DFT results

* interstitial O in amorphous In-Ga oxide (In:Ga = 1:1), at a site where it rests at charge 0 as a peroxide ion, with O bonded to Ga at 1.95 Å, and O bonded to Ga at 1.92 Å, Ga at 1.96 Å: HISS (remark: a learned potential made the glass; not checked against measurements, and a related check on crystals missed; one site in one model) (-2/0) thermodynamic transition level below the conduction band edge 1.33 eV, (-2/0) thermodynamic transition level above the valence band edge 2.39 eV
* polar orthorhombic (Pca2_1) Hf0.5Zr0.5O2, W on 6.25% of cation sites, compensating cation vacancies on 3.12% of cation sites, stress-free cell, one SQS of composition Zr15Hf14W2O64, uniform +P to -P reversal, polar ↔ spacer layers: r2SCAN+rVV10 average relative displacement of anions and cations on polarization reversal 0.594 Å, Z* of an anion averaged over its travel -1.97 e
* polar orthorhombic (Pca21) Hf0.5Zr0.5O2 with Mg on 6.25% of the cation sites and compensating vacancies on 3.12% of the O sites, (111) film at +2% biaxial strain, one quasi-random Hf15Zr15Mg2O62 cell, single domain, axis 1 the long one and 3 along the polarization as counted from fluorite: r²SCAN (remark: not checked against measurements) piezoelectric constant e33 -0.71 C/m², piezoelectric constant e31 -1.57 C/m², piezoelectric constant e32 -1.38 C/m², piezoelectric constant e15 -0.08 C/m², piezoelectric constant e24 0.74 C/m²
* non-crystalline In–Ga–Zn oxide with [In]:[Ga]:[Zn] = 1:3:6, O atom (bonded to 1 In and 3 Zn; 3.21 Å from the defect) at interstitial H (charge -1; as a hydroxyl; nearest metals Ga at 2.3 Å, Zn at 2.4 Å, Zn at 2.7 Å, Zn at 2.8 Å and In at 3.0 Å): r²SCAN (remark: not checked against measurements; a learned potential made the glass; metals trap two of the electrons, and in HSE06 such forms are almost never as stable as charge +1; without the cell's charged background, about 0.2 eV higher per unit of positive charge; with the core hole its sign may differ) initial-state O 1s core-level binding energy shift relative to the O average in the defect-free film -0.23 eV, initial-state O 1s core-level shift (CLS) from the same atom's binding energy in the pristine structure -0.01 eV
* electron-impact ion-pair formation from gas-phase CH2FI giving CH2F⁺ and I⁻: CCSD(T)//ωB97X-D3(BJ) (remark: not checked against measurements) thermochemical onset at 0 K 8.27 eV
* β-Si3N4, Bi_Si center, net spin moment: 0 μB for charge +1, 1 μB for charge 0: r²SCAN (remark: one charge is never the lowest (negative U); this method missed its lab check) (0/+1) thermodynamic transition level above the valence band edge 1.44 eV, (0/+1) thermodynamic transition level below the conduction band edge 3.55 eV
* CaPd5 (No. 191): PBEsol + Boltzmann transport (remark: the same calculation in r2SCAN missed its lab check) a-axis phonon-limited resistivity at 673 K 44.7 micro-ohm cm, electron-phonon resistivity at 673 K along [001] 33.5 micro-ohm cm, direction-averaged phonon-limited resistivity at 673 K 40.2 micro-ohm cm
* Y2Ni2Ga (No. 71), r2SCAN-relaxed structure, a < b < c: r²SCAN Sharvin conductance per unit area through the (001) plane 0.506 ×10¹⁵ S/m², Sharvin conductance per unit area through the (100) plane 0.598 ×10¹⁵ S/m², Sharvin conductance per unit area through the (010) plane 0.339 ×10¹⁵ S/m², Sharvin conductance per unit area through the (110) plane 0.542 ×10¹⁵ S/m², Sharvin conductance per unit area through the (101) plane 0.616 ×10¹⁵ S/m², Sharvin conductance per unit area through the (011) plane 0.399 ×10¹⁵ S/m²
* transition state for the gas-phase ligand-exchange reaction GeCl4 + BH3 → GeHCl3 + BH2Cl, via the spin-singlet route: ωB97X-D3(BJ) d(B–Cl) of the forming bond 1.95 Å, B–Cl Mayer bond order (forming bond) 0.78
* gallium zinc oxide (amorphous, 1 Ga per 2 Zn), Ga atom (bonded to 4 O; 3.87 Å from the defect) at an O vacancy (charge +2; the missing O was bonded to 1 Ga and 2 Zn; nearest metals Zn at 2.5 Å, Zn at 2.5 Å, Ga at 2.9 Å, Ga at 3.1 Å and Ga at 3.4 Å): r²SCAN (remark: such values missed their lab check; a learned potential made the glass; includes a lasting rearrangement of the glass) ⁷¹Ga quadrupolar coupling constant C_Q -21.9 MHz, electric-field-gradient (EFG) asymmetry η 0.82
* the aqueous cleavage of the Si-O bond of Si(OSiH3)2(OH)-OSiH3 (a cluster model of SiO2) by two HF, 3 further explicit waters, etchant at 1 mol/L, its parts already together, associative path: ωB97M-V/C-PCM//B3LYP-D4 (remark: this method missed its lab check) relative Gibbs energy of the pre-reactive complex (25 °C, separated reactants as zero) 37.0 kJ mol⁻¹, ΔG‡(TS1) vs. separated reactants (Si–F formation, 25 °C) 72.2 kJ mol⁻¹, relative free energy ΔG of the adduct IM1 at 25 °C (separated reactants taken as zero) 63.0 kJ mol⁻¹, second-intermediate free energy referenced to the free reactants (adduct, 25 °C) 51.9 kJ mol⁻¹, ΔG of the product complex vs. separated reactants (25 °C) 26.0 kJ mol⁻¹
* MgO, V_O–N_O center, charge -1, atom: Mg with 1 N at 2.05 Å and 4 O at 2.11 to 2.16 Å, 2.1 Å from the defect: r2SCAN ΔSCF (remark: such values missed their lab check, which had only other elements; the frozen core may make Mg's shifts 10 to 20% too large) Mg 2p core-level shift relative to the perfect crystal -1.33 eV, Mg 2p BE shift due to initial-state effects, relative to the perfect lattice -0.91 eV, ΔEB(Mg 2p) due to final-state effects (vs. the pristine host) -0.42 eV